First-principles data

Compound; System; Functional; Remark; Result
α-cristobalite SiO2(101) at a surface chlorine coverage of 4.9 nm⁻²; "C atom (in CH3AlCl; bonded to 3 H and Al) of reacted AlMe2Cl (split into CH3AlCl2 (with Cl from the slab, on Cl) and CH3 (on Si)), coverage 0.61 × 10¹⁴ cm⁻²"; PBEsol ΔSCF on r²SCAN+rVV10 geometries; "its lab check passed, but had no case like this; other products may be lower"; BE(C 1s) relative to E_vac of the surface prior to adsorption (single-line experimental calibration) 289.16 eV
the gas-phase silylation BBr3 + Si2Cl6 → BBr2SiCl3 + SiBrCl3; -; ωB97X-D3(BJ); -; "S(products) − S(reactants) at 298 K and 1 bar 17.5 J/(mol K); ZPE contribution to the enthalpy of reaction 0.5 kJ mol⁻¹"